Simulation summary

1. CrCs2ClBr5 in I4mm, FM state: WC average DOS within approximately ±0.4 eV of the Fermi level 0.926 states/eV per atom, spin polarization near the Fermi level 47.82 %, largest atomic spin magnetic moment 2.186 Bohr magnetons